Computed values

| Formula | Space group | System | Functional | Remark | Result | experimental value |
|---|---|---|---|---|---|---|
| ordered Mg$_{2}$In$_{2.5}$Ga$_{0.5}$ | P$\bar{1}$ | - | r²SCAN+D3(BJ) | - | DOS within ~0.4 eV of E$_{F}$ 0.365 states/eV per atom | - |
| Rh2NiAl4 | R-3m | (0001) surface, 6.7 Å film | HISS | doubtful | electron work function 4.17 eV | - |
| Ir$_{4}$Sn$_{6}$Zr (001) surface | I$\bar{4}$2m | 14.4 Å thick film | SOGGA | - | electron work function 4.55 eV | - |
| Sc2Ir3Rh3B4 | P2/m | Co substituting for Rh (site 1 of 3), 1 in 6 | PBEsol | - | substitution energy 0.27 eV | - |
| NaTlO | Pmmn | Pb substituting for Tl, 1 in 8 | LDA | doubtful: the moment doesn't fit the electron count, so bands are partly filled on this k-mesh | total magnetization of the cell 0.555 Bohr magnetons; maximum spin magnetic moment on a single atom 0.253 Bohr magnetons | - |
| Pd$_{4}$Sc$_{2}$YZn (11$\bar{2}$0) surface | R$\bar{3}$m | 4.6 Å thick film | r2SCAN | - | surface energy per unit area 1.18 J/m2 | - |
| Co$_{6}$HfSi$_{6}$ (10$\bar{1}$1) surface | P6/mmm | 7.3 Å thick film | r²SCAN+rVV10 | - | DOS within ~0.2 eV of E$_{F}$ 0.650 states/eV per atom | - |
| BaCuIO$_{6}$ | P312 | neutral lithium interstitial (Li$_{\mathrm{i}}$), 54-atom simulation cell | r2SCAN | - | calculated largest E$_{g}$ near the Fermi energy 0.973 eV; calculated E$_{gap}$ (HOMO-LUMO) 0.000 eV | - |
| Mg4In3Ga2 | C2/m | (001) surface, 8.9 Å film | PBEsol | - | surface energy per unit area 0.72 J/m2 | - |
| Cr2Co | I4/mmm | (110) surface, 8.5 Å film | HSE12 | - | calculated energy band gap 0.00 eV | - |
| Ag$_{8}$In$_{3}$ (110) surface | C2/m | 3.7 Å thick film | PBEsol | - | DOS within ~0.2 eV of E$_{F}$ 0.419 states/eV per atom | - |
| InO$_{3}$Sb | R3m | - | PBEsol | - | hole effective mass m$_{h}$* harmonically averaged over directions 1.894 m0; Hill shear modulus 24.58 GPa; Young's modulus (Voigt–Reuss–Hill average) 66.81 GPa; single-crystal elastic constant C11 157.8 GPa; single-crystal elastic constant C12 100.2 GPa | - |
| hexagonal InGaO3 | P63/mmc | Na substituting for In, 1 in 6 | PBEsol | - | unit cell dimension a 3.340 Å; unit cell dimension c 12.05 Å; average distance from the impurity site to the 6 nearest atoms 2.366 Å; lattice volume change on a per-atom basis 0.777 % | - |
| BaO | F$\bar{4}$3m | - | LDA | - | longitudinal wave velocity of the polycrystalline aggregate 3.690 km s⁻¹; transverse elastic wave velocity in the polycrystal 1.330 km s⁻¹; Debye temperature from elastic constants 155.1 K | BaO (NaCl structure, Fm-3m): Debye temperature = 291 K (from elastic constants, from measured elastic constants); BaO (rock salt, Fm-3m): longitudinal speed of sound = 4.528 km/s (296 K, adiabatic, Hill average of single-crystal constants, ultrasonic pulse), transverse speed of sound = 2.43 km/s (polycrystal) |
| Ir$_{3}$Y | C2/m | - | PBEsol | - | DOS within ~0.4 eV of E$_{F}$ 0.894 states/eV per atom | - |
| HgMg$_{2}$S$_{4}$Zn (11$\bar{2}$0) surface | P3m1 | 8.0 Å thick film | PBEsol+D3(BJ) | doubtful: it includes the strain energy of another functional's geometry | surface energy per unit area 0.71 J/m2 | - |
| PdS$_{2}$Y$_{4}$ | Cmcm | neutral carbon interstitial (C$_{\mathrm{i}}$), 28-atom simulation cell | vdW-DF3-opt1 | - | DOS within ~0.4 eV of E$_{F}$ 0.639 states/eV per atom | - |
| GaNi$_{2}$Si (110) surface | P4/mmm | 7.9 Å thick film | r2SCAN | - | electron work function 4.87 eV | - |
| S$_{2}$Ti | I4$_{1}$/amd | titanium-site tin (SnTi), 1 of 8 replaced | AM05 | doubtful: it includes the strain energy of another functional's geometry | substitution energy 3.43 eV | - |
| Ag$_{2}$CaS$_{2}$ (11$\bar{2}$0) surface | P$\bar{3}$m1 | 10.3 Å thick film | LDA | - | E$_{vac}$ − E$_{VBM}$ 4.91 eV | - |
| Cu$_{3}$GeLa$_{2}$ | Fmmm | neutral vacant lanthanum site (VLa) (next to 8 Cu and 4 Ge), 36-atom simulation cell | r2SCAN | - | average outward relaxation of the first-neighbor shell around the defect -0.015 Å; largest host-atom relaxation distance 0.097 Å | - |
| Ru2CuAl3 | P4/nmm | neutral C interstitial, 24-atom cell | HSE12 | - | DOS within ~0.4 eV of E$_{F}$ 0.225 states/eV per atom | - |
| InGa3Al4Se8 | P3m1 | neutral Ga vacancy (site 3 of 3), 48-atom cell, from the pure elements | LDA | doubtful: it includes the strain energy of another functional's geometry | E$_{f}$ 1.90 eV | - |
| L12 Fe$_{3}$Ge | - | germanium-site ruthenium (RuGe), 1 of 8 replaced | BEEF-vdW | - | DOS within ~0.4 eV of E$_{F}$ 0.851 states/eV per atom; spin polarisation in the vicinity of the Fermi level -26.84 %; maximum spin magnetic moment on a single atom 2.306 Bohr magnetons | - |